* MoLaO4 (010) (space group C2/c), film thickness 5.7 Å: r²SCAN E_surf 0.93 J/m²
* Ag2Ca3F8 (100) (space group P2/m), film thickness 13.3 Å: r2SCAN+SOC (remark: doubtful: it includes the strain energy of another functional's geometry) E_surf 0.31 J/m²